A surface Zr atom (bonded to 6 O, and to O of the adsorbate; 1.6 Å below the adsorbate-free surface's top heavy atom) beside intact adsorbed Mo(CO)6 on monoclinic ZrO2(-111) hydroxylated to 4.5 bridged OH groups/nm² (adsorbed at a surface density of 0.75 × 10¹⁴ per cm²) was studied in HSE06 ΔSCF on r2SCAN+rVV10 geometries (remark: its lab check passed, but had no case like this; less sure for a transition metal in a compound), where its ΔBE(Zr 3d5/2) vs. the substrate peak equals -0.21 eV.